DFT results

Within r2SCAN+rVV10, BaCaCdSb2 (space group Cmc21, orthorhombic) (evaluated at temperature T = 300 K) is found to have a 100 × F_cubic/F_harmonic at classical thermal displacements of 20, a percent of heat-carrying phonon scattering due to four-phonon processes of 8 and a coherence contribution to lattice thermal conductivity in percent of 5.

CaMnSi2O6 (space group C2/c) was studied in PBEsol+U (remark: without LO-TO splitting), where its highest-frequency Γ mode without LO–TO splitting equals 1030 cm^-1.

Sr4BiNTe (space group I4mm) was studied in r2SCAN+rVV10, where its phonon cutoff frequency equals 437 cm^-1, its highest zone-centre LO frequency equals 375 cm^-1, its mean vibrational frequency equals 133 cm^-1, its equivalent Debye temperature for the first phonon frequency moment equals 256 K, its max. phononic bandgap width equals 73 cm^-1 and its E_ZPE equals 24.8 meV atom⁻¹.

BaCuScS3 (space group Cmcm) was studied in r2SCAN, where its Fröhlich-model mass m* of valence-band holes equals 0.82 mₑ and its m_e* (Fröhlich model) equals 0.76 mₑ.

Within r2SCAN, Ba3MgTaNbO9 (space group P3m1, trigonal) is found to have a square root of the per-axis mean-square displacement (MSD) of Ba at 0 K of 0.035 angstrom, a square root of the per-axis mean-square displacement (MSD) of Mg at 0 K of 0.050 angstrom, a square root of the per-axis mean-square displacement (MSD) of Ta at 0 K of 0.026 angstrom, a square root of the per-axis mean-square displacement (MSD) of Nb at 0 K of 0.031 angstrom and a square root of the per-axis mean-square displacement (MSD) of O at 0 K of 0.058 angstrom.

ordered Mg0.75Hg0.25O (space group Pmn21, orthorhombic) was studied in r2SCAN, where its largest ω_LO among the polar modes equals 662 cm^-1.

Within r2SCAN + spin-orbit coupling, holes in K3(CO3)F (space group R-3c, rhombohedral) (remark: The holes are so heavy that they may hop rather than move in bands, which the calculation assumes) is found to have a thermopower at 900 K for a doping level of 1e+18 cm⁻³ of 794 uV/K, a thermopower at 900 K for a doping level of 1e+19 cm⁻³ of 595 uV/K, a thermopower at 900 K for a doping level of 1e+20 cm⁻³ of 396 uV/K and a thermopower at 900 K for a doping level of 1e+21 cm⁻³ of 194 uV/K.

Within r2SCAN, Fe5B2P (space group I4/mcm, tetragonal) (remark: without LO-TO splitting) is found to have a highest-frequency Γ mode without LO–TO splitting of 687 cm^-1.